DFT results

* ordered Cs0.5Rb0.5HS (space group Pm): r²SCAN lowest optical phonon at the zone centre (negative if imaginary) 27.39 cm⁻¹, mean electronic relative permittivity 2.667, long-wavelength refractive index (mean over directions) 1.633
* GaAsO4 (space group I-4): HSE formation energy -1.61 eV/atom [measured: GaAsO4 (P3121): formation enthalpy -240.6 kcal/mol (298 K)]
* SnLa3O (space group Pm-3m), (001) plane strained biaxially by +1.6%: GGA-PBEsol volume 25.4 Å³/atom
* Rh2W (space group Immm): PET-OMat-S (machine-learned potential) lowest optical phonon at the zone centre (negative if imaginary) 103.2 cm⁻¹
* AuRb5O2Te (space group P4/mmm): GGA-PBEsol shear modulus (Hill average) 10.14 GPa, Young's modulus (Hill average) 26.42 GPa, elastic constant C11 40.63 GPa, elastic constant C12 8.19 GPa, elastic constant C13 13.17 GPa
* Y3CdN (space group Pm-3m): GGA-PBEsol Drude plasma energy (mean over directions) 2.238 eV, resistivity times mean free path, ρλ (mean over directions) 27.02 10⁻¹⁶ Ω m², Poisson's ratio (Hill average) 0.212, longitudinal speed of sound in a polycrystal 5.346 km/s, transverse speed of sound in a polycrystal 3.231 km/s, elastic Debye temperature 381.3 K
* GeHf3C3Sn (space group Pmm2): r²SCAN+rVV10 density of states within about 0.2 eV of the Fermi level 0.417 states/eV per atom
* ordered CaInI1.5Cl1.5 (space group Cm): SevenNet-l3i5 (machine-learned potential) formation energy -1.54 eV/atom
* Y4Ca (space group I4/m): PET-OMAD-S (machine-learned potential) volume 32.2 Å³/atom
* Y2ZnIn (space group Fm-3m), +0.5% biaxial strain in the (110) plane: r²SCAN density of states within about 0.2 eV of the Fermi level 0.639 states/eV per atom, mean Fermi velocity 3.809 10⁵ m/s, energy relative to the unstrained cell 0.529 meV/atom, mean in-plane stress, positive in tension 0.685 GPa
* AuCuRhSc (space group Pmmm): HSE density of states within about 0.2 eV of the Fermi level 0.115 states/eV per atom
* ordered Mg0.5Zn0.5ThN2 (space group Pmm2): TASK hole mass (harmonic mean over directions) 1.368 m_e
* BiLi3S4 (space group I-42m): HSE computed band gap 2.11 eV
* Pb2Sn2CGe3 (space group Pmm2): LDA elastic Debye temperature 240.3 K
* IrRuY (space group Imma), ε_biax = +3% in the (001) plane, all other strains zero: r²SCAN mean distance to the nearest neighbour 2.833 Å, shortest distance from Ir to its first shell of neighbours 2.710 Å, longest distance from Ir to its first shell of neighbours 2.783 Å
* Hg6MgSe6Te (space group R3m): r²SCAN formation energy -0.37 eV/atom